Q: What does r2SCAN meta-GGA give for tetragonal Mg3O2 in No. 139?
A: The volume is 11.7 Å³/atom.

Q: What does r2SCAN meta-GGA give for orthorhombic Ti2GeO6 in No. 72?
A: The net moment is 0.00 μB/atom.